Compound & System & Method & Remark & Result \\
\hline
low-density non-crystalline InGaZnO4 (mass density 4.75 g/cm³) & O atom (of those within 4 Å) whose 1s level changes most at an O vacancy (charge 0) & r2SCAN with a full core hole & such values missed their lab check; a learned potential made the glass; some sites aren't minima in HSE06; some sites include a lasting rearrangement of the glass & scatter (1σ) of the shift of the centroid of the O K-edge absorption (over 32 sites) 0.19 eV; shift of the centroid of the O K-edge absorption (relative to the same atom without the defect, mean over the 5 sites where it's bonded to 2 In and 1 Ga) 0.11 eV; shift of the centroid of the O K-edge absorption (relative to the same atom without the defect, mean over the 5 sites where it's bonded to 2 In and 1 Zn) 0.08 eV; shift of the centroid of the O K-edge absorption (relative to the same atom without the defect, mean over the 6 sites where it's bonded to 1 In, 1 Ga and 1 Zn) -0.04 eV \\
a-InGaZnO (In:Ga:Zn = 10:1:1) & hydroxyl's O at interstitial H (charge +1) & r2SCAN with a full core hole & such values missed their lab check; a learned potential made the glass; some sites aren't minima in HSE06; some sites include a lasting rearrangement of the glass & scatter (1σ) of the shift of the centroid of the O K-edge absorption (over 28 sites) 0.21 eV; shift of the centroid of the O K-edge absorption (relative to the same atom without the defect, mean over the 6 sites where it's bonded to 2 In) 0.99 eV; shift of the centroid of the O K-edge absorption (relative to the same atom without the defect, mean over the 7 sites where it's bonded to 2 In and 1 Zn) 0.95 eV; shift of the centroid of the O K-edge absorption (relative to the same atom without the defect, mean over the 13 sites where it's bonded to 3 In) 1.02 eV \\